According to r2SCAN, cubic Al1 Co4 Y1 (space group F-43m, cubic) has a reflectivity (450 nm) of 53 %, a reflectivity (550 nm) of 59 %, a reflectivity (633 nm) of 60 % and a reflectivity (650 nm) of 60 %.
According to r2SCAN, tetragonal In1 Ru3 Ta2 (space group P4/mmm, tetragonal) has a reflectivity (450 nm) of 54 %, a reflectivity (550 nm) of 52 %, a reflectivity (633 nm) of 51 % and a reflectivity (650 nm) of 51 %.
At the r2SCAN level, cubic Rh6 Sb1 Sn1 (space group Fm-3m, cubic) shows a reflectivity (450 nm) of 66 %, a reflectivity (550 nm) of 63 %, a reflectivity (633 nm) of 62 % and a reflectivity (650 nm) of 63 %.
At the r2SCAN level, cubic Nd1 Pt3 (space group Pm-3m, cubic) shows a reflectivity (450 nm) of 62 %, a reflectivity (550 nm) of 60 %, a reflectivity (633 nm) of 51 % and a reflectivity (650 nm) of 49 %.